Calculations on AuSbS₂ (No. 2) with PBEsol (remark: doubtful) yield a mean clamped-ion dielectric constant of 10.45 and a directionally averaged long-wavelength refractive index of 3.232.
Calculations on Cd₂Be₂Se₃S (No. 8) with PBEsol (remark: without LO-TO splitting) yield a highest phonon wavenumber at q = 0 (without LO–TO splitting) of 509 cm-1.
With HSEsol, we obtain for In₄K (No. 139) a calculated bandgap energy of 0.00 eV.
With M06-2X, we obtain for alpha-LiIO₃ ((0001) plane strained biaxially by +1.6%) a calculated direct gap E_g,dir of 8.539 eV.
Calculations on CuAu₂Pt₃ (No. 164) with PBEsol yield a lowest zone-center optical phonon frequency (negative if imaginary) of 30.57 cm-1.
With TM, we obtain for CuNi₄Y (No. 216) a density of electronic states g(E) within roughly 0.2 eV on either side of the Fermi level of 1.062 states/eV per atom.
Calculations on BeO (P42/mnm) (+4.5% biaxial strain in the (110) plane, other dimensions held) with PBEsol (remark: without LO-TO splitting) yield a highest phonon wavenumber at q = 0 (without LO–TO splitting) of 893 cm-1. As measured, unstrained BeO (bromellite, P63mc) has a highest zone-centre phonon of 1097 cm⁻¹ (Raman).
With r2SCAN, we obtain for InTlSeCl₆ (No. 82) (in the TlInSeBr₆ lattice) a lowest zone-center optical phonon frequency (negative if imaginary) of -26.20 cm-1, a mean clamped-ion dielectric constant of 3.762 and a directionally averaged long-wavelength refractive index of 1.940.
Calculations on ilmenite-type ZnSnO3 (R-3) (+2.4% uniaxial strain along [0001]) with optB88-vdW yield a strain energy per atom of 3.287 meV per atom and a uniaxial stress σ (positive in tension) of 3.907 GPa.
With PBEsol, we obtain for PtBa₄P (No. 10) ((010) plane strained biaxially by +1%) a mean atomic volume of 46.3 Å^3/atom.
With PET-OMAD-S+D3(BJ) (machine-learned potential), we obtain for Sr₃BaCs₄As₂Sb₂ (No. 42) a K_0 of 18 GPa.
Calculations on Al₂GaInN₄ (No. 160) with PBEsol yield a mean atomic volume of 11.9 Å^3/atom.
Calculations on MgGa2O4 (Cmcm) with r2SCAN yield a crystal density of 5.766 g/cc, a ⟨d_NN⟩ of 1.969 angstrom, a length of lattice vector a of 2.874 angstrom, a lattice constant b of 9.520 angstrom, a lattice parameter c of 9.589 angstrom and a ⟨d_NN⟩ (Ga site, 6-fold coordination) of 1.998 angstrom. Experimentally, MgGa2O4 (spinel, Fd-3m) has a density of 5.317 g/cm³ (single crystal, X-ray density).
Calculations on Ga₂Se₂Te (No. 109) (+1% strain applied along the [001] axis) with LDA yield a calculated direct gap E_g,dir of 1.605 eV.
Calculations on Sn₇S₅SeTe (No. 160) with PBEsol yield a calculated bandgap energy of 0.00 eV.
With revM06, we obtain for wurtzite InN (P63mc) a calculated bandgap energy of 2.25 eV. Experiment gives InN (P63mc) a band gap of 0.7 eV (approximate).